With r²SCAN, we obtain for tetragonal GdFe4Al8 [I4/mmm] a bare conduction-electron plasma energy E_p of 3.87 eV, a smallest principal Drude plasma energy ħω_p of 2.96 eV, an energy of the lowest plasmon mode of 17.23 eV, a solar absorptance α_s (opaque) of 44 %, a visible light transmittance of a 10 nm film of 28 % and a width of the energy range where the principal components of Re ε differ in sign of 0.00 eV.

Calculations on monoclinic SrAu3Si2 [C2/m] with r²SCAN yield a closest Si–Si contact distance of 2.38 Å, a shortest Au–Si bond length of 2.43 Å and a shortest Sr–Au bond length of 3.18 Å.

Calculations on monoclinic NaAg2TeCl8 [P2/m] with r2SCAN+rVV10 yield a magnetization of 0.039 T and a P(E_F) of -100 %.

With r2SCAN+U, we obtain for monoclinic K2Ni(NO3)4 [Cc] a ∂E_g/∂p of -34.0 meV/GPa, a calculated slope of E_g versus the natural logarithm of volume of 0.70 eV, a calculated a_V (lowest direct gap) of 0.58 eV, a d ln μ/d ln V of the magnetic moment μ of -0.02 and a modulus of hydrostatic compression of 20.6 GPa.